First-principles data

orthorhombic In2S3 (Cmc21), atomically thin sheet, 1 layer by r²SCAN+D3(BJ) -> energy of cleavage 0.31 J m-2
monoclinic F8MgSb2 (C2/m), atomically thin sheet, 1 layer by PET-MAD-S 1.6+D3(BJ) (machine-learned potential) -> energy of cleavage 0.47 J m-2
IrSF (P3m1), sheet, 4 layers by SevenNet-l3i5+D3(BJ) (machine-learned potential) -> energy of cleavage 0.53 J m-2
monoclinic Nb2S8SnTi (C2), atomically thin sheet, 1 layer by rVV10 -> energy of cleavage 0.42 J m-2
Ca2In2S5 (P-3m1), sheet, 2 layers by rVV10 -> energy of cleavage 0.33 J m-2
CuC4N2H4Cl2 (C2/m), sheet, 2 layers by HSE06+D3 -> energy of cleavage 0.29 J m-2
tetragonal H4IN, atomically thin sheet, 1 layer by r²SCAN+D3(BJ) -> energy of cleavage 0.30 J m-2
monoclinic S2Sb4SeTe3 (Cm), atomically thin sheet, 1 layer by PET-OMat-S+D3(BJ) (machine-learned potential) (remark: doubtful) -> energy of cleavage 0.40 J m-2
rhombohedral Ge2SeTe (R3m), atomically thin sheet, 3 layers by rev-vdW-DF2 -> energy of cleavage 0.60 J m-2
rhombohedral NbSe8Zr3 (R-3m), atomically thin sheet, 2 layers by r²SCAN+D3(BJ) -> energy of cleavage 0.35 J m-2
trigonal GaInSSe (P3m1), atomically thin sheet, 2 layers by rVV10 -> energy of cleavage 0.34 J m-2
trigonal SSeSnZn (P3m1), atomically thin sheet, 1 layer by rVV10 -> energy of cleavage 0.34 J m-2